Simulation summary

According to HSE06-D3(BJ)//r2SCAN+rVV10, the reaction Hf(OCH3)* + F* + Si(CH3)3(OCH3)(g) → Hf(OCH3)2* + SiF(CH3)3(g) at a top Hf atom (originally bonded to 6 F; already out on the surface, 6.3 Å from its lattice site) on fluorinated (-111) surface of monoclinic HfO2 with 18.3 F atoms per nm² (in a rebuilt form of the surface, 1.31 nm² cell) (remark: not checked against measurements; includes a rearrangement of the surface; the surface has many rebuilt forms, and lower ones may exist; the surface is metastable, as it has a lower form) has a ligand uptake energy (negative = exothermic) of -0.36 eV.